Calculated properties

[HISS] monoclinic AgCu₂O₄ (C2/c, No. 15): density of states within about 0.4 eV of the Fermi level = 0.181 states/eV per atom
[HISS] orthorhombic ScPtGe (Pnma, No. 62): density of states within about 0.4 eV of the Fermi level = 0.287 states/eV per atom
[TASK] TiCoCuAl (F-43m), W substituting for Ti, 1 in 8: density of states within about 0.4 eV of the Fermi level = 0.651 states/eV per atom
[BEEF-vdW] BaGa2Ge2 (P-3m1), Cu substituting for Ge, 16.7% Cu: density of states within about 0.4 eV of the Fermi level = 0.344 states/eV per atom
[DFT (PBEsol)] HfCuAl2 (P4/mmm), neutral Cu vacancy, 32-atom cell: density of states within about 0.4 eV of the Fermi level = 0.399 states/eV per atom
[r2SCAN+rVV10] trigonal Hf₂TiV₂S₁₀ (P3̄m1, No. 164): density of states within about 0.4 eV of the Fermi level = 0.319 states/eV per atom, spin polarisation near the Fermi level = 79.19 %, largest spin moment on one atom = 1.247 μB
[SOGGA] triclinic Sn₂Si₅C₂Ge₅ (P1, No. 1), neutral Ge on the Si site (GeSi) (site 3 of 5), 28-site supercell: density of states within about 0.4 eV of the Fermi level = 0.130 states/eV per atom
[r2SCAN meta-GGA] monoclinic CaPd₂P₂ (P2/m, No. 10), neutral Ca vacancy defect (VCa), 30-site supercell: density of states within about 0.4 eV of the Fermi level = 0.367 states/eV per atom
[optB86b-vdW] D022 niobium trialuminide: density of states within about 0.4 eV of the Fermi level = 0.170 states/eV per atom
[HSE06 hybrid DFT] rhombohedral Ti₂Al₂Hf₂C₅ (R3̄m, No. 166), B atom occupying a C lattice site (BC) (5-fold site), 1 out of 15: density of states within about 0.4 eV of the Fermi level = 0.139 states/eV per atom
[DFT (PBEsol)] orthorhombic La₄SbSe₂S (Imma, No. 74), neutral La vacancy defect (VLa) (next to 2 S, 1 Sb and 3 Se), 32-site supercell: density of states within about 0.4 eV of the Fermi level = 0.466 states/eV per atom
[LAK] CsKAg2F6 (I422): density of states within about 0.4 eV of the Fermi level = 0.269 states/eV per atom
[HSE06 hybrid DFT] tetragonal LaRu₂SiAs (I4mm, No. 107): density of states within about 0.4 eV of the Fermi level = 0.326 states/eV per atom
[r2SCAN meta-GGA] In3AlN3As (Pm), neutral In-on-Al antisite, 32-atom cell: density of states within about 0.4 eV of the Fermi level = 0.124 states/eV per atom
[DFT-LDA] cubic LaAgZn₂ (Fm3̄m, No. 225), neutral La vacancy defect (VLa), 32-site supercell: density of states within about 0.4 eV of the Fermi level = 0.560 states/eV per atom
[LAK] antiperovskite La₃InN (Pm3̄m, No. 221): density of states within about 0.4 eV of the Fermi level = 0.478 states/eV per atom
[r2SCAN meta-GGA] orthorhombic Co₃NiCu₃ (Fmm2, No. 42): density of states within about 0.4 eV of the Fermi level = 0.716 states/eV per atom, spin polarisation near the Fermi level = -60.91 %, largest spin moment on one atom = 1.974 μB
[HSE06 hybrid DFT] tetragonal ScNi₂Al₂ (P4/nmm, No. 129), Lu atom occupying a Sc lattice site (LuSc), 1 out of 8: density of states within about 0.4 eV of the Fermi level = 0.470 states/eV per atom
[HSE03] Ba3Bi4O12 (Im-3), neutral Ba vacancy, 38-atom cell: density of states within about 0.4 eV of the Fermi level = 0.058 states/eV per atom
[r2SCAN meta-GGA] tetragonal Hf₄ZrRh (P4/mmm, No. 123): density of states within about 0.4 eV of the Fermi level = 1.006 states/eV per atom
[r2SCAN+rVV10] tetragonal V₂MoCr (P4/mmm, No. 123): density of states within about 0.4 eV of the Fermi level = 0.883 states/eV per atom
[DFT (PBEsol)] AuAl (P4/nmm), neutral C interstitial, 32-atom cell: density of states within about 0.4 eV of the Fermi level = 0.227 states/eV per atom
[r2SCAN+rVV10] Pt4Ni3Cu9 (Amm2), neutral Ni vacancy (next to 7 Cu, 1 Ni and 4 Pt), 32-atom cell: density of states within about 0.4 eV of the Fermi level = 0.594 states/eV per atom, spin polarisation near the Fermi level = -32.74 %, net spin moment of the cell = 5.334 μB, largest spin moment on one atom = 0.890 μB
[revTPSS] NbV2S6 (P-31m): density of states within about 0.4 eV of the Fermi level = 0.592 states/eV per atom, spin polarisation near the Fermi level = 42.46 %, largest spin moment on one atom = 1.064 μB
[r2SCAN meta-GGA] trigonal V₂W₃CN₄ (P3m1, No. 156), neutral vanadium on the W site (site 3 of 3), 40-site supercell (remark: doubtful: the average over energy may be far from the value at the Fermi level itself, and can even change the other way): density of states within about 0.4 eV of the Fermi level = 0.376 states/eV per atom
[WC] tetragonal BaAgO₂ (P4/mmm, No. 123), Ca atom occupying a Ba lattice site (CaBa), x_Ca = 25%: density of states within about 0.4 eV of the Fermi level = 0.208 states/eV per atom
[rMS-RPBEl] hexagonal Ti₂Nb₃Ge₃ (P6₃/mcm, No. 193): density of states within about 0.4 eV of the Fermi level = 0.863 states/eV per atom
[DFT (PBEsol)] tetragonal Ti₂IrRhNi₂Al₂ (P4̄m2, No. 115), neutral Al vacancy defect (VAl), 32-site supercell: density of states within about 0.4 eV of the Fermi level = 0.764 states/eV per atom
[r2SCAN+SOC] δ-AuSn: density of states within about 0.4 eV of the Fermi level = 0.331 states/eV per atom
[DFT (PBEsol)] Ti2InS (R-3m), Br substituting for S, 25% Br: density of states within about 0.4 eV of the Fermi level = 0.823 states/eV per atom
[HSE06 hybrid DFT] tetragonal Nb₅Se₄ (I4/m, No. 87), Mo atom occupying a Nb lattice site (MoNb) (7-fold site), 1 out of 15: density of states within about 0.4 eV of the Fermi level = 0.422 states/eV per atom
[HSE12s] tetragonal Pt₂CuIn (I4/mmm, No. 139): density of states within about 0.4 eV of the Fermi level = 0.232 states/eV per atom